First-principles data

formula	space group	functional	remark	Raman scattering efficiency of the strongest peak above 50 cm⁻¹ (HSE06) [10⁻⁹ per cm and steradian]	sum of HSE06 scattering efficiencies of all Raman peaks above 50 cm⁻¹ excluding longitudinal optical phonons [10⁻⁹ per cm and steradian]	HSE06 area fraction of the strongest peak in the Raman spectrum [%]	ω_max(Γ) in HSE06 without LO-TO splitting [cm⁻¹]
Cu3PdO4	Cmmm	hybrid DFT (HSE06)	-	69.2	169.7	41	683
ScGeTe3	R-3, no. 148	HSE06+D3	relaxed again to a c axis 7% shorter than its try's	13537.4	34865.9	39	310
potassium nickel oxide (K2NiO2)	I4/mmm, no. 139	hybrid DFT (HSE06)	-	119.1	280.9	42	843
Zr6CCl12	R-3, no. 148	hybrid DFT (HSE06)	-	2956.9	11783.9	25	697
Al6O19P4	C2, no. 5	hybrid DFT (HSE06)	-	8.2	66.7	12	1261
copper(II) tantalate (CuTa2O6)	P2_1/c, no. 14	hybrid DFT (HSE06)	-	163.2	921.8	18	917
lithium barium iridium fluoride (LiBaIrF6)	F-43m, no. 216	hybrid DFT (HSE06)	-	30.7	99.1	31	588